Simulation summary

rev-vdW-DF2 run on acetylacetone (enol) adsorbed on bare Ru(0001), coverage 0.99 per nm², intact finished: d_min(C_ads-Ru_surf) = 2.18 Å